First-principles data

formula	symmetry	system	theory	remark	surface energy [J m-2]
LuMnB2(101)	Pnma	-	r2SCAN	-	1.91
ordered Ga0.75Al0.25N(130)	Cmc21	-	r²SCAN+rVV10	-	2.31
CsAg2CdAlS4(100)	P2/c	-	r²SCAN+rVV10	-	0.19
Ba3Y2Si3O12(211)	Ia-3d	-	r2SCAN	may be polar	1.38
IrGa32As7P24(100)	P-43m	-	r2SCAN	-	1.20
CuAl31As31At(01-12)	R3m	-	r2SCAN	-	0.81
B-gadolinium oxide(20-1)	-	-	r2SCAN	-	0.87
CaFe3Ti4O12(110)	Im-3	-	r2SCAN	-	1.14
Ca3Pt2(111)	P4/mbm	-	r2SCAN	-	0.90
Sc3WRe5	R-3m	(01-15) surface	PBEsol	-	2.98
alpha-RhBi2(001)	-	-	r²SCAN+rVV10	-	0.98
CsAgZrS3(010)	P21/m	-	r2SCAN	-	0.34
Ag2O	Ibam	(011) surface	r2SCAN	-	0.73
Rb5Ga12Ge14As8(311)	F-43m	-	r²SCAN+rVV10	-	0.67
K2CdO2(211)	Pbcn	-	r²SCAN+rVV10	-	0.56
cubic platinum dibismuthide(111)	-	-	r²SCAN+rVV10	-	0.92
LiSr4BiTe3(102)	Pnma	-	r²SCAN+rVV10	-	0.56
Ag2HgSnSeS3(110)	Cm	-	r²SCAN+rVV10	-	0.43
Pd3IrTe4	P-3m1	(01-12) surface	r2SCAN	-	0.34
MgZrNi4(111)	F-43m	spin-paired calculation	r2SCAN	-	2.06
dinickel silicide(013)	Pnma	spin-paired calculation	r2SCAN	-	1.92
Li2Ba2AsP(121)	Pmmn	-	r2SCAN	-	0.62
CoRh2S4(13-1)	C2/m	spin-paired calculation	r²SCAN+rVV10	-	1.25
SrSnS2(10-17)	R-3m	-	r2SCAN	perhaps lowered by a distortion	0.16